ordered Ga₀.₇₅Al₀.₂₅P (space group P4̄3m, No. 215), Ta_Ga center, ordered alloy by r2SCAN meta-GGA → net atomic charge of Ta from Bader analysis, defect charge state +2 1.76 e, net atomic charge of Ta from Bader analysis, defect charge state +1 1.61 e, net atomic charge of Ta from Bader analysis, defect charge state 0 1.42 e